BaPtO3 [Pm-3m, no. 221] | vdW-DF3-opt2 | mass density 9.29 g/cm3 | E_compound − E_competing phases 166 meV/atom | DOS at the Fermi level 0.85 per eV per atom